Simulation summary

Fe3O8VZn2 in C2/m, #12 was studied in DFT-r2SCAN, where its Weiss temperature equals -167 K.
NbMnFeSn in F-43m was studied in DFT-r2SCAN (remark: With all its spins parallel, the crystal lies 14 meV per spin above this order in r2SCAN, which is far less than in the model. So its spins don't follow the model, and none of these values can be relied on), where its Weiss temperature equals 70 K.
CsFeGdO3 in P21/m, #11 was studied in DFT-r2SCAN, where its Weiss temperature equals -161 K.
AlVO3 in P1 was studied in DFT-r2SCAN, where its Weiss temperature equals -78 K.
CaClFeO2 in C2/m, #12 was studied in DFT-r2SCAN, where its Weiss temperature equals -607 K.
Within DFT-r2SCAN, CFe2Ga2Sc in P4/mmm, #123 is found to have a Weiss temperature of -175 K.
H2Mn3O6 in C2/m, #12 was studied in r2SCAN+U, where its Weiss temperature equals -2.6 K.
TaCo4Zn in F-43m was studied in DFT-r2SCAN, where its Weiss temperature equals 1170 K.